DFT results

Q: What does PBEsol ΔSCF on r2SCAN+rVV10 geometries give for a Si atom (in SiH2; bonded to 2 H, and to 3 W of the surface) of reacted SiH3Cl (split into SiH3 (on W) and Cl (on W)) on adsorbate-free W(110) (coverage 0.88 per nm²) (remark: not checked against measurements; other products may be lower)?
A: The ΔBE(Si 2p3/2) vs. Si bonded to 3 H and Cl in SiH3Cl(g) (adsorbate-free surface work function added) is -3.21 eV.